First-principles data

* (001) triclinic SrCa₃Rh surface (#2), slab thickness = 21.1 Å: SCAN+rVV10 (remark: doubtful: it includes the strain energy of another functional's geometry) surface energy 0.55 J/m²
* (001) orthorhombic BaZnCl₄ surface (#60), slab thickness = 10.2 Å: PET-OMat-S+D3(BJ) (machine-learned potential) surface energy 0.28 J/m²
* (110) sphalerite ZnTe surface, slab thickness = 8.6 Å: r2SCAN surface energy 0.32 J/m²; vs experiment: surface energy = 0.56 J/m² ((110) face, fracture energy, fracture experiments)
* VCu2 (P6/mmm), (10-10) surface, 17.9 Å film: r2SCAN surface energy 2.63 J/m²
* MoCr2 (P63/mmc), (10-10) surface, 12.4 Å film: MACE-MPA-0 (machine-learned potential) surface energy 2.80 J/m²
* TlCdCrCl6 (P312), (11-20) surface, 9.7 Å film: PBEsol surface energy 0.25 J/m²
* (101̄0) rhombohedral Pb₄S₂SeTe surface (#166), slab thickness = 5.0 Å: PBEsol surface energy 0.35 J/m²
* (101̄0) hexagonal LaCuIn surface (#189), slab thickness = 12.9 Å: PBEsol surface energy 1.18 J/m²
* (010) monoclinic Y₆AuSe₅ surface (#12), slab thickness = 6.1 Å: PBEsol surface energy 1.07 J/m²
* Ca4Mg (I4/m), (001) surface, 10.0 Å film: PET-OMat-S (machine-learned potential) surface energy 0.46 J/m²
* (100) tetragonal Cu₂InAlTe₄ surface (#121), slab thickness = 12.2 Å: r2SCAN surface energy 0.55 J/m²
* (112̄0) rhombohedral La₃Pd₂Ag surface (#167), slab thickness = 11.5 Å: vdW-DF2 (remark: doubtful: it includes the strain energy of another functional's geometry) surface energy 0.76 J/m²
* (100) tetragonal CaNi₄Sn₆ surface (#121), slab thickness = 10.1 Å: MACE-MPA-0 (machine-learned potential) surface energy 0.84 J/m²
* (001) tetragonal PtCu₂ surface (#141), slab thickness = 5.6 Å: SevenNet-0 (machine-learned potential) surface energy 1.72 J/m²
* Ca2NiC2 (P-3m1), (010) surface, 6.6 Å film: r2SCAN surface energy 0.74 J/m²
* (100) orthorhombic RbKPtTe₂ surface (#44), slab thickness = 10.0 Å: PBEsol surface energy 0.72 J/m²